Computed values

crystal, symmetry, system, functional, cleaving energy [J/m^2]
tungsten molybdenum telluride (WMoTe4), Pmn21, "sheet, 2L", r2SCAN+rVV10, 0.3
diantimony triselenide, Pnma, "sheet, number of layers: 1", PBE+D3(BJ), 0.5